First-principles data

| Crystal | System | Functional | Remark | Result |
|---|---|---|---|---|
| amorphous SiO2 with 4.1 OH/nm² | MoO2Cl2 adsorbed on a full inhibitor layer of phenylphosphonic acid (bound by PhPO3H2 + OH* → PC6H6O3* + H2O; 3.4 per nm²), less one molecule per cell,, 1.45 nm² supercell, gas pressure 10 Pa | transition-state theory on rev-vdW-DF2//r2SCAN+rVV10 | not checked against measurements; one patch of a glass that a learned potential made; the slab has a lower form; with estimated vibrations | log10 of the equilibrium fractional coverage by the intact molecule, ignoring reactions (400 °C) -5.4 |
| bare Ru(0001) | reaction Si(OH)(OtBu)3 → Si(OH)(OtBu)2* + OtBu* (Si(OH)(OtBu)3 = tris(tert-butoxy)(hydroxy)silane) at a full inhibitor layer of butanethiol (bound by BuSH → C4H9S* + ½ H2; 5.7 per nm²), 1.57 nm² cell | rev-vdW-DF2//r2SCAN+rVV10 | not checked against measurements; a surface atom is drawn up, over an unknown barrier; from a constrained structure, not a true saddle | transition-state energy (relative to the separated reactants) 6.81 eV; activation barrier (from the adsorbed state) 7.45 eV; shift of the transition-state energy by the inhibitor (inhibited less uninhibited surface, each at its best site) 7.72 eV |
| amorphous HfO2 with 6.7 OH/nm² | reaction O-H* + Hf(NMe2)4 → O-Hf(NMe2)3* + HNMe2 (Hf(NMe2)4 = tetrakis(dimethylamido)hafnium) at a full inhibitor layer of hexanethiol (bound by HexSH + OH* → C6H13S* + H2O; 4.2 per nm²), less one molecule per cell,, 1.19 nm² supercell, gas pressure 10 Pa | transition-state theory on r2SCAN+rVV10 | not checked against measurements; from a constrained structure, not a true saddle; one patch of a glass that a learned potential made; the separated products may be too high; the top may be a constrained point on the way into the layer; with estimated vibrations | log10 of the net rate per site in s⁻¹, ignoring competing reactions (150 °C) -15.3; log10 of the net rate per site in s⁻¹, ignoring competing reactions (250 °C) -13.5; log10 of the net rate per site in s⁻¹, ignoring competing reactions (350 °C) -12.2 |
| clean TiN(100) | Mo(CO)6 adsorbed on a full inhibitor layer of isopropanol (bound by iPrOH → C3H7O* + ½ H2; 5.0 per nm²), less one molecule per cell,, 1.78 nm² supercell, gas pressure 10 Pa | transition-state theory on optB88-vdW//r2SCAN+rVV10 | not checked against measurements; with estimated vibrations | log10 of the equilibrium fractional coverage by the intact molecule, ignoring reactions (250 °C) -10.9 |
| bare W(110) | reaction Hf(MeCp)2Me2 → C14H19Hf* + H* (by C-H scission; Hf(MeCp)2Me2 = dimethylbis(methylcyclopentadienyl)hafnium) at a full inhibitor layer of bis(dimethylamino)dimethylsilane (bound by SiMe2(NMe2)2 → SiC4H12N* + C2H6N*; 1.3 per nm²), less one molecule per cell,, 1.48 nm² cell | optB88-vdW//r2SCAN+rVV10 | not checked against measurements | reaction energy (from the separated reactants to the adsorbed products) -2.06 eV |
| bare copper(100) | tetrakis(dimethylamido)hafnium adsorbed on a full inhibitor layer of aniline (bound by aniline → C6H6N* + ½ H2; 3.9 per nm²), less one molecule per cell,, cell footprint 1.01 nm² | optB88-vdW//r2SCAN+rVV10 | not checked against measurements | molecular adsorption energy (negative if bound) -1.33 eV |